{"compound": "hydroxylated α-Al2O3(0001) surface with 5.1 terminal and 5.1 bridging OH groups per nm²", "system": "surface O atom (bonded to 2 H and Al; donating 2 H bonds to O; 0.3 Å below the adsorbate-free surface's top heavy atom) beside intact adsorbed acetylacetone (enol), coverage = 0.73/nm2", "method": "HSE06 ΔSCF on r²SCAN+rVV10 geometries", "remark": "a bond of the surface opens", "core-level O 1s binding energy (from the vacuum level of the adsorbate-free surface, calibrated to one measured line) [eV]": 539.25, "core-level O 1s binding-energy shift (relative to the substrate's own line) [eV]": 2.76}
{"compound": "a-InGaZnO (In:Ga:Zn = 1:4:1)", "system": "17 non-hydroxyl O atoms (those within 4 Å of the defect) at an O vacancy holding two H (charge +2; as one H on metal and a hydroxyl; the missing O was bonded to 1 In, 1 Ga and 2 Zn; nearest metals Zn at 1.9 Å, Zn at 2.0 Å, Ga at 2.2 Å, In at 2.4 Å and Ga at 3.5 Å)", "method": "r2SCAN meta-GGA", "remark": "not checked against measurements; a learned potential made the glass; the structure isn't a minimum in HSE06; without the cell's charged background, about 0.2 eV higher per unit of positive charge", "mean initial-state O 1s binding-energy shift (relative to the same atoms without the defect) [eV]": 0.07}
{"compound": "Al(CH3CH(CH2)CH3)(acac) adsorbed on Al-terminated Ni2Al3(10-11)", "system": "acac: acetylacetonate", "method": "rev-vdW-DF2", "net Bader charge on the adsorbate [e]": -2.40, "work function change on adsorption (one adsorbate per 1.93 nm²) [eV]": -0.10, "highest harmonic wavenumber of the adsorbate [cm-1]": 3025}
{"compound": "SiH2(NHtBu)2 adsorbed on hydroxylated wurtzite ZnO(0001), with 5.6 bridging OH per nm²", "system": "associative (non-dissociative) adsorption at 0.69 nm⁻²", "method": "r²SCAN+rVV10", "remark": "the slab has an unscreened polarization field; a bond of the surface opens", "shortest bond from adsorbate N to surface Zn [Å]": 2.16, "shortest bond from adsorbate Si to surface O [Å]": 1.71, "shortest bond from adsorbate H to surface Zn [Å]": 1.66, "shortest hydrogen bond (N-H···O, from the adsorbate's H to the acceptor) [Å]": 1.82, "largest change in Si-H bond length on adsorption [Å]": 0.214, "largest change in Si-N bond length on adsorption [Å]": 0.130}
{"compound": "amorphous SiO2 with 4.1 OH per nm²", "system": "band of the O-H stretch of OH bonded to Hf (the lower in wavenumber of 2 such; one mode per cell) at the reacting site after the step O-H* + O-Hf(OH)3* → (O)2Hf(OH)2* + H2O (earlier: HfCl4 binds at O-H and loses Cl as HCl, then H2O replaces the grafted group's Cl with OH, releasing HCl (three times)), 1.5 nm² cell", "method": "GGA-PBEsol", "remark": "not checked against measurements; one small patch, and a learned potential made the glass; the product may have lower forms; rough, from few k-points", "infrared intensity (per cell, summed over both in-plane directions) [km/mol]": 120}
{"compound": "Zr impurity at the Σ7 (321)[-111] symmetric tilt grain boundary of face-centered cubic Cu", "system": "areal solute density 1/0.96 nm⁻²", "method": "RPBE", "remark": "the same calculation in r2SCAN missed its lab check", "segregation energy from a substitutional site in bulk Cu (negative if bound) (most stable site) [eV]": -1.03}
{"compound": "monoclinic zirconia", "space_group": "P21/c, no. 14", "system": "point defect As(O), O site with 3 Zr ligands, mean bond length 2.09 Å, net spin moment 1 μB when the charge is +2 and 0 μB when it is +1", "method": "HISS", "remark": "it has rearranged away from the named sites; one charge is never the lowest (negative U)", "mass-weighted displacement ΔQ between the charge states (+2/+1) [amu^½ Å]": 4.34, "largest displacement of an atom between the charge states (+2/+1) [Å]": 0.37}
{"compound": "hexagonal lanthanum oxide", "space_group": "P-3m1, no. 164", "system": "zirconium hopping between interstitial positions, path: the lowest for long-range travel within one plane, charge +2", "method": "GGA-PBEsol", "remark": "a rival form or path lies close; the supercell may bias an open shell's anisotropy; not checked against measurements", "lowest principal value of the saddle's elastic dipole less the ground state's orientation average (positive if it expands the crystal) [eV]": 0.0, "middle principal value of the saddle's elastic dipole less the ground state's orientation average (positive if it expands the crystal) [eV]": 4.0, "highest principal value of the saddle's elastic dipole less the ground state's orientation average (positive if it expands the crystal) [eV]": 25.7}
{"compound": "Ta (tantalum)", "space_group": "Im-3m, no. 229", "system": "zinc on the tantalum sublattice at the γ_us configuration for (110) slip by 1/2[1-11]", "method": "r2SCAN meta-GGA", "Bader charge of Zn (on the site nearest the fault plane) [e]": -0.65, "distance from Zn to its nearest atom (on the site nearest the fault plane) [Å]": 2.791, "Bader charge of Zn (far from the fault) [e]": -0.62, "distance from Zn to its nearest atom (far from the fault) [Å]": 2.868, "relaxation volume (far from the fault) [Å³]": -3.2}
{"compound": "bulk Ge (Fd-3m) containing Mn_Ge defects at a site fraction of 1.56% (6.8×10²⁰ cm⁻³)", "system": "periodic dopants in charge state q = 0, undoped lattice parameters from r2SCAN, w/o SOC, CB edge taken as E_c(L)", "method": "TASK on r²SCAN geometries", "remark": "not checked against measurements; its carriers are neither clearly free nor bound; the valence band edge is ill-defined", "calculated mean energy of the majority-spin impurity band in the gap (above the valence band edge) [eV]": 0.12, "calculated bottom of the majority-spin impurity band in the gap (above the valence band edge) [eV]": -0.09, "calculated top of the majority-spin impurity band in the gap (above the valence band edge) [eV]": 0.43, "filling of the majority-spin impurity band in the gap [%]": 1, "share on Mn of the majority-spin impurity band in the gap [%]": 14, "share on Mn's neighbors of the majority-spin impurity band in the gap [%]": 23}
{"compound": "Cl:CdSe in the wurtzite (P6₃mc) structure at [Cl] = 2.4×10²⁰ cm⁻³, i.e. 1.39% of the Se sites", "system": "neutral dopants in a periodic supercell, lattice constants fixed at the undoped r2SCAN+rVV10 values, without SOC", "method": "LAK on r²SCAN geometries", "remark": "the same calculation in HSE06 missed its lab check", "calculated change in the band gap on doping (between the host-like band edges) [eV]": -0.018}
{"compound": "borosilicate glass with an atomic ratio B:Si = 4:15 (modeled as Si30B8O72)", "system": "reaction B-O + H2 → B-H + H-O of one molecule with one B-O bond, one reaction site chosen for a low transition state: 1.37 Å bond, attacked B 3-fold coordinated by O, leaving O linked to 1 B and 1 Si at 124° from the bond", "method": "r²SCAN on r²SCAN+rVV10 geometries", "remark": "the same calculation in r2SCAN+rVV10 missed its lab check on reaction energies; the glass is a bond-switching model", "reaction energy (from the free gas and the empty glass, negative if favourable) [eV]": 0.75}
{"compound": "CCHCHCC adsorbed on Si/Ti-terminated Ti5Si3(0001)", "method": "RPBE//rev-vdW-DF2", "remark": "the same calculation in rev-vdW-DF2 missed its lab check", "formation energy (against CH4(g) and H2(g)) [eV]": 6.99}
{"compound": "adsorbed In monomer on ML 1T-HfS2", "method": "transition-state theory on HSE06//r²SCAN+rVV10 with r²SCAN+rVV10's prefactor", "remark": "the same calculation in r2SCAN+rVV10 missed its lab check on barriers; the program warned about an electronic state; may depend on the cell and k-mesh", "rate per path of hopping in the easiest direction (25 °C) [s⁻¹]": 3.3e+10}
{"compound": "amorphous In-Ga-Zn oxide (In:Ga:Zn = 2:1:3)", "system": "In atom (with a share of the trapped electrons; neighbours O at 2.15, 2.19, 2.24 and 2.24 Å; nearest metal Ga at 2.66 Å; 4.97 Å from the defect) at interstitial H (charge -1; as a hydroxyl; nearest metals Zn at 2.4 Å, Ga at 2.4 Å, In at 2.6 Å, In at 2.8 Å and Zn at 3.0 Å)", "method": "r2SCAN meta-GGA", "remark": "such values missed their lab check, which had only other elements; a learned potential made the glass; metals trap two of the electrons, and in HSE06 such forms are almost never as stable as charge +1; the sign means little, as η is near 1", "quadrupole coupling C_Q of ¹¹⁵In [MHz]": 237, "field-gradient asymmetry η": 0.94}
{"compound": "a-In-Ga-O (cation ratio In:Ga = 1:2)", "system": "O atom (neighbours Ga at 1.81 Å (which has 4 O), Ga at 1.85 Å (4 O), Ga at 1.91 Å (4 O)), quenched sample no. 7, free of defects", "method": "LAK ΔSCF on r²SCAN geometries", "remark": "not checked against measurements; a learned potential made the glass", "core-level O 1s binding-energy shift (relative to its element's mean in the defect-free film) [eV]": 0.42}